## Zr4As5P3 in Pm
DFT-LDA results
lattice constant a: 6.614 Å
lattice constant b: 3.583 Å
lattice constant c: 8.882 Å
density: 6.568 g/cm³
mean distance to the nearest neighbour: 2.644 Å
β of the conventional cell: 90.28 °

## PdMg3 in Pm-3m, no. 221
GGA-PBE results
elastic constant C44: 52.23 GPa
Poisson's ratio (Hill average): 0.298

## In2MnZrTe4 in I-42m, no. 121
GGA-PBEsol results
volume: 29.5 Å³/atom

## ordered Cd0.5Zn0.5S in P3m1, no. 156, P3m1 order with 38% unlike pairs
HSE06@PBE results
computed band gap: 2.27 eV

## hexagonal ZnSe, +1.6% uniaxial strain along [0001], other dimensions held
HSE06@PBE results
computed smallest direct gap: 2.032 eV
expt.: unstrained ZnSe (wurtzite, P63mc): band gap 2.8 eV (0 K, direct)

## SnPtS3Se in Ima2, no. 46
r²SCAN results
computed smallest direct gap: 1.000 eV

## Hf2ZrSSe5 in P3m1, +0.5% biaxial strain in the (0001) plane
HSE06@PBE results
computed band gap: 1.13 eV

## ordered PtS0.5Se1.5, ultrathin sheet, -2% biaxial strain in its plane
GGA-PBE results
remark: doubtful
ionization energy: 5.50 eV

## ordered Nb0.5Ta0.5Co in P4/mmm, no. 123
SevenNet-0 (machine-learned potential) results
bulk modulus: 173 GPa

## Hf5SiN8 in F-43m
PET-OMAD-S (machine-learned potential) results
shear modulus (Hill average): 106.2 GPa
Young's modulus (Hill average): 275.7 GPa
elastic constant C11: 356.3 GPa
elastic constant C12: 163.4 GPa
elastic constant C44: 113.2 GPa
Poisson's ratio (Hill average): 0.298

## Bi3SbTe6 in R3m, no. 160
SevenNet-0+D3(BJ) (machine-learned potential) results
volume: 33.0 Å³/atom

## V2AlC MAX phase in P6_3/mmc, no. 194, -1.2% uniaxial strain along [11-20]
r²SCAN results
density of states within about 0.2 eV of the Fermi level: 0.534 states/eV per atom
energy relative to the unstrained cell: 1.645 meV/atom
uniaxial stress, positive in tension: -3.775 GPa

## Be2InN2Cl in P-6m2, no. 187
HSE results
computed smallest direct gap: 1.912 eV

## MnHfSi in P6_3/mmc, no. 194, on the lattice of BeHfSi
GGA-PBE results
net moment: 0.00 μB/atom

## HfZrCN in P1, no. 1
GGA-PBE results
volume: 12.4 Å³/atom

## PdNiZn2 in P4/mmm, no. 123
GGA-PBE results
lattice constant a: 3.033 Å
lattice constant c: 5.780 Å
density: 9.239 g/cm³
mean distance to the nearest neighbour: 2.558 Å
shortest distance from Pd to its first shell of neighbours: 2.646 Å
longest distance from Pd to its first shell of neighbours: 3.033 Å

## VCuBr2F in P2/m
PET-OMat-S (machine-learned potential) results
remark: without LO-TO splitting
top optical phonon: 511 cm-1

## AgPt7 in Fm-3m, no. 225
PET-OMat-S (machine-learned potential) results
remark: without LO-TO splitting
top optical phonon: 205 cm-1

## K4P3Br3 in Cm, no. 8
r2SCAN+rVV10 results
computed band gap: 2.12 eV

## Ga4PAs3 in P-43m
r²SCAN results
lowest optical phonon at the zone centre (negative if imaginary): 88.55 cm⁻¹

## RhCuAl2 in P4mm, no. 99
MACE-MPA-0 (machine-learned potential) results
energy of formation: -0.50 eV/atom

## K2HfF6 in C2/c, +2% biaxial strain in the (001) plane
DFT-LDA results
volume: 13.5 Å³/atom

## ZnPtF6 in R-3, no. 148, +1% uniaxial strain along [11-20], other dimensions held
GGA-PBEsol results
remark: doubtful
hole mass (harmonic mean over directions): 3.173 m_e

## TaGeSi in I4mm, no. 107
GGA-PBE results
energy of formation: -0.27 eV/atom